DFT results

Within DD-PBE0, N on O's site in amorphous In-Ga-Zn oxide (In:Ga:Zn = 3:2:1) (at an O site originally bonded to Ga at 1.85 Å, Ga at 1.97 Å, In at 2.25 Å, In at 2.63 Å) (remark: a learned potential made the glass; not checked against measurements, and a related check on crystals missed; a single hole may be bound too weakly; one site in one model; includes a lasting rearrangement of the glass) is found to have a (0/−) thermodynamic transition level below the conduction band edge of 1.63 eV and a (0/−) thermodynamic transition level above the valence band edge of 1.72 eV. Within r²SCAN + T-matrix, the point defect La(B) in zinc blende BP (uncharged defect, lanthanum relaxed away from the ideal site) (remark: not checked against measurements; rough, as an atom is too loosely held to be harmonic) is found to have a ν_res for phonon scattering of 1.1 THz. Within r²SCAN+rVV10, the removal of one surface atom as GeH(g) on initially bare Si0.5Ge0.5(100), with buckled dimers (p(2×2)), after adsorbing 3.3 HCl per nm² (1.23 nm² cell) (remark: not checked against measurements; an upper bound; one random arrangement of the alloy) is found to have an energy required for removal at the least strongly held site found, any ligands being taken from the surface of 5.86 eV. the polar Pca2₁ phase of ZrO2 with 12.5 cat.% Y and F on 6.25% of anion sites (relaxed lattice parameters and positions (zero stress), one Zr28Y4O60F4 SQS, no configurational averaging) was studied in HSE06 (remark: not checked against measurements), where its unit-cell edge length a equals 5.295 Å, its b-axis length equals 5.098 Å and its lattice constant c equals 5.138 Å. Within r²SCAN+rVV10, a Cl atom (bonded to Hf; one of 2 alike) of intact adsorbed HfCl4 on Ir(111) with a quarter monolayer of O adsorbed at fcc hollows in a (2×2) pattern (θ = 0.98 nm⁻²) is found to have a bonded Cl–Hf distance of 2.34 Å and a perpendicular height above the outermost heavy atom of the adsorbate-free substrate of 2.2 Å. Within PBEsol on HSE06 geometries, C on Si's site next to interstitial H in diamond cubic Si in Fd-3m (charge 0, spin 1/2, about C3v symmetry, nucleus: H with 1 C at 1.12 Å, part of the defect, 2.14 Å from the atom with the most spin) is found to have a ¹H isotropic hyperfine coupling constant of -10.9 MHz, an electron–nuclear dipolar coupling A_dip of ¹H (A∥ = A_iso + 2A_dip) of 12.7 MHz and a Voronoi spin population of the atom of 0.104 electrons. Within PBE0-D3(BJ)//ωB97X-D3(BJ), the gas-phase dissociative ionization e⁻ + SbEt2 → SbEt + C2H5⁺ + 2 e⁻ (remark: not checked against measurements) is found to have a thermochemical threshold at 0 K of 10.24 eV. Within LAK on r²SCAN geometries, an In atom (bonded to 5 O; to 4 O without the defect; 3.14 Å from the defect) at interstitial H (charge -1; as a hydroxyl; nearest metals In at 2.5 Å, Ga at 2.5 Å, Ga at 2.6 Å, Zn at 2.6 Å and In at 3.1 Å) in low-density amorphous InGaZnO4 (5.53 g/cm³) (remark: such values missed their lab check, which had only other elements; a learned potential made the glass; metals trap two of the electrons, and in HSE06 such forms are almost never as stable as charge +1; includes a lasting rearrangement of the glass) is found to have a quadrupole coupling constant C_Q of ¹¹⁵In of -186 MHz. Within HSE06, As(Si)-V(O) in alpha-quartz SiO2 in #154 (lowest-energy configuration for each charge state) (remark: the supercell may bias an open shell's anisotropy; not checked against measurements) is found to have a change in defect formation energy at -1.5% volumetric strain under hydrostatic deformation, charge state 0 of -6 meV, a change in defect formation energy at +1.5% volumetric strain under hydrostatic deformation, charge state 0 of 5 meV, an E_form(ε_biax = -2%) − E_form(ε_biax = 0), (001) plane, q = 0 of -36 meV, a ΔE_form (-1% strain, uniaxial stress ∥ [100], q = 0, most stable orientation) of -15 meV and a ΔE_form (+1% strain, uniaxial stress ∥ [100], q = 0, most stable orientation) of -1 meV. an isolated system of one neutral potassium atom and one neutral technetium atom (lowest electronic state found, classical scattering, repulsive part of the potential, vs. center-of-mass energy) was studied in scalar-relativistic PBE0 (remark: not checked against measurements), where its elastic momentum-transfer cross section Q_m at 100 eV equals 3.95 Å², its elastic momentum-transfer cross section Q_m at 300 eV equals 2.42 Å², its elastic momentum-transfer cross section Q_m at 1000 eV equals 1.29 Å² and its elastic momentum-transfer cross section Q_m at 3000 eV equals 0.630 Å². the gas-phase ion-pair formation e⁻ + Hdmpd → (CH3)2CCHCCH2⁺ + CH3⁻ + e⁻ (parent molecule: 2,4-dimethyl-1,3-pentadiene) was studied in ωB97M-V//ωB97X-D3(BJ) (remark: not checked against measurements), where its thermochemical threshold at 0 K equals 10.12 eV. As in place of one Pt atom 4.6 Å below the Pt(111) surface was studied in r²SCAN+rVV10 on rescaled rev-vdW-DF2 geometries (remark: the same calculation in rev-vdW-DF2 missed its lab check on pure metals), where its substitution energy of As for Pt (As referenced to gas-phase AsH3 minus 3/2 H2, Pt to solid Pt) equals -0.63 eV.